Bi₂Pb₇Pd (space group I4̄) was studied in r2SCAN, where its formation energy equals -0.05 eV/atom. Within r2SCAN, Bi₂Tl₃Pd₁₅ (space group P4/mmm) is found to have a formation energy of -0.24 eV/atom. PdSbO4 (space group Cmmm) was studied in r2SCAN, where its density equals 6.98 g/cm³, its energy above competing phases equals 34 meV/atom, its cohesive energy equals 4.02 eV/atom and its states at Fermi level equals 0.19 per eV per atom. CeNi3Cu2 (space group P6/mmm) was studied in r2SCAN, where its volume equals 14.1 Å³/atom. NbCsCl₆ (space group P6₃22) was studied in PBE, where its net magnetic moment equals 0.00 μB/atom. GaTaMn₂ (space group Fm3̄m) was studied in r2SCAN, where its shear modulus equals 60 GPa and its Young's modulus equals 154 GPa. Zr₄Sm₂Sr₃F₂₈ (space group Cm) was studied in PBE0, where its density equals 3.20 g/cm³ and its energy above competing phases equals 27 meV/atom. Mo₄TaSb₂ (space group I4/mmm) (spin-restricted) was studied in r2SCAN, where its density equals 9.94 g/cm³, its cohesive energy equals 5.11 eV/atom and its states at Fermi level equals 0.567 per eV per atom. VOBr (space group R3̄) was studied in PBE, where its formation energy equals -1.50 eV/atom. SrLiAs (space group P6̄2m) was studied in HSE06, where its calculated band gap equals 1.93 eV. EuOHCl (space group P6₃mc) was studied in r²SCAN+rVV10, where its density equals 4.83 g/cm³ and its cohesive energy equals 4.56 eV/atom. Within PBE, FeCsP (space group P4/nmm) is found to have a volume of 30.5 Å³/atom. Within r²SCAN+rVV10, BeZr6Br12 (space group R-3) is found to have a formation energy of -1.49 eV/atom. Ba2LuVO6 (space group Fm-3m) was studied in r²SCAN+rVV10, where its volume equals 13.6 Å³/atom. Within PBEsol, CuBaO₂ (space group Cmcm) is found to have a width of the frontier d band of 0.95 eV, a strongest hopping in the frontier d bands of 0.084 eV, a dimensions in which the strong hoppings join the ions of 2 and a spread of the frontier d orbitals' levels of 0.00 eV. Within r²SCAN+U, MnRb₂Br₅ (space group P4/mmm) is found to have a density of 3.59 g/cm³ and an energy above competing phases of 35 meV/atom. MgLiH₄ (space group P4/mmm) was studied in r2SCAN, where its volume equals 8.1 Å³/atom. AlBe₂B₂ (space group P6₃/mmc) was studied in r2SCAN, where its net magnetic moment equals 0.00 μB/atom. Within PBE, ordered BaSe₀.₅S₀.₅ (space group R3̄m) is found to have a calculated band gap of 2.08 eV. CsTlMgSe2 (space group I-4m2) was studied in HSEsol, where its calculated band gap equals 0.48 eV. Within r2SCAN, TmMgAg2Al2 (space group C2221) is found to have a density of 6.79 g/cm³, an energy above competing phases of 91 meV/atom and a states at Fermi level of 0.38 per eV per atom. Ti₂BeN₃ (space group P2/m) was studied in r²SCAN+rVV10, where its formation energy equals -1.64 eV/atom. GaAgPr (space group Imm2) was studied in r2SCAN, where its density equals 7.72 g/cm³, its energy above competing phases equals 1 meV/atom and its states at Fermi level equals 0.49 per eV per atom. Within HSEsol, AgBS₂ (space group I4̄2d) is found to have a formation energy of -0.36 eV/atom. Within r2SCAN, Ga₄V₂Zr (space group I4/mmm) is found to have a volume of 15.2 Å³/atom. CuMnThGe₂ (space group I4̄m2) was studied in r2SCAN, where its largest atomic moment equals 3.50 μB, its magnetisation equals 0.45 T, its size of the spin polarisation at Fermi level equals 30 % and its lead of parallel spins over the best other order equals 16 meV per magnetic atom. Within r²SCAN+rVV10, Cu₂BaSb₂ (space group I4/mmm) is found to have a net magnetic moment of 0.00 μB/atom. Within r²SCAN+rVV10, MnSb₄ (space group P2₁/c) is found to have a volume of 28.4 Å³/atom. Experimentally, LiBr (NaCl structure, Fm-3m) has a band gap of 7.6 eV. wurtzite LiBr (space group P63mc) was studied in HSE06, where its calculated least direct gap equals 6.16 eV. Within an optimally tuned hybrid (PBE-based), Rb2TiI6 (space group Fm-3m) is found to have a tuned share of exact exchange at short range of 42.6 % and a spread of the Wannier function that it's tuned on of 2.45 Å². InAg₂Li₄ (space group C2/m) was studied in r²SCAN+rVV10, where its density equals 5.09 g/cm³, its cohesive energy equals 2.42 eV/atom and its states at Fermi level equals 0.305 per eV per atom. RhAuRb₂Cl₆ (space group Fm3̄m) was studied in HSEsol, where its volume equals 24.4 Å³/atom.